Q: What does optB88-vdW//rev-vdW-DF2 give for dissociation of adsorbed HI into H and I on the mixed Co/Si-terminated (100) surface of CoSi at a precoverage of 6.0 I per nm² (slab area 1.17 × 10⁻¹⁴ cm² per cell) (remark: the same calculation in rev-vdW-DF2 missed its lab check on clean surfaces' barriers)?
A: The energy barrier for the surface reaction from the adsorbed initial state is 0.73 eV, the E_a,rev (from separately adsorbed products) is 0.75 eV and the apparent activation barrier, referenced to the gas-phase reactant is 0.38 eV.

Q: What does r²SCAN+rVV10//rev-vdW-DF2 give for the elementary step SiF3CH3* + * → SiF2CH3* + F* on Mo5Si3(110) with Si termination (remark: the same calculation in rev-vdW-DF2 missed its lab check)?
A: The energy barrier for the surface reaction from the adsorbed initial state is 1.02 eV and the apparent activation barrier, referenced to the gas-phase reactant is 0.67 eV.

Task: estimate the optB88-vdW//rev-vdW-DF2 result for the reaction cyclo[C(CH3)(NCH3)N(CH3)SiH2]* → SiH2C(CH3)(NCH3)2* on Ni/Si-terminated NiSi(010) (axes b < a < c) (remark: the same calculation in rev-vdW-DF2 missed its lab check; a bond is so stretched that an adsorbate may be little more than its pieces; the barrier may be far too high, as the path may not begin at the reactant's lowest pose; only an estimate, as no saddle converged).
Answer: energy barrier for the surface reaction from the adsorbed initial state 0.29 eV

Task: estimate the r²SCAN+rVV10//rev-vdW-DF2 result for the reaction NH2* → NH* + H* on Mo(321) precovered with 14.4 NH per nm² (1.11 nm² cell) (remark: the same calculation in rev-vdW-DF2 missed its lab check on clean surfaces' barriers; the barrier may be too high, as the path starts above the reactants' lowest state; the layer rearranges into a higher form than its reference, and a lower one may exist; the search may have missed a lower arrangement of the layer).
Answer: energy barrier for the surface reaction from the adsorbed initial state 1.79 eV, E_a,rev (from separately adsorbed products) 1.67 eV and ΔΔE_TS (covered − clean, each vs. gas phase) 1.12 eV

Task: estimate the rev-vdW-DF2 result for the reaction HfCpNCl* → HfNCl* + (Cp)* on Hf/N-terminated HfN(100) (remark: this method missed its lab check; the saddle has no imaginary mode on a rigid slab; close to its periodic image, so may depend on the cell's size; the barrier may be too low, as DFT didn't follow the whole path; DFT didn't follow the whole path).
Answer: energy barrier for the surface reaction from the adsorbed initial state 1.47 eV

Q: What does RPBE//rev-vdW-DF2 give for the reaction Ru(EtCp)(dmpd)* → Ru(EtCp)* + dmpd* on Ru(10-15) precovered with 5.9 CO per nm² (1.69 nm² cell, dmpd: 2,4-dimethylpentadienyl) (remark: the barrier may be too high, as the path starts above the reactants' lowest state; only an estimate, as no saddle converged; the reactant is unbound in this method, so this means little; the top lies below the separated reactants or products)?
A: The energy barrier for the surface reaction from the adsorbed initial state is -0.12 eV.

Task: estimate the r²SCAN+rVV10//rev-vdW-DF2 result for the reaction Co(tmeda)Cl2* → CoCl2* + tmeda* on Si-terminated CoSi2(111) (tmeda: tetramethylethylenediamine) (remark: the same calculation in rev-vdW-DF2 missed its lab check).
Answer: energy barrier for the surface reaction from the adsorbed initial state 0.88 eV and apparent activation barrier, referenced to the gas-phase reactant -1.41 eV

Q: What does r²SCAN+rVV10//rev-vdW-DF2 give for the reaction N2H4* → 2 NH2* on Rh(111) precovered with 1.9 (EtCp) per nm² (1.57 nm² cell) (remark: the same calculation in rev-vdW-DF2 missed its lab check on clean surfaces' barriers; the slab's lower magnetic state isn't used)?
A: The energy barrier for the surface reaction from the adsorbed initial state is 0.44 eV and the E_a,rev (from separately adsorbed products) is 1.90 eV.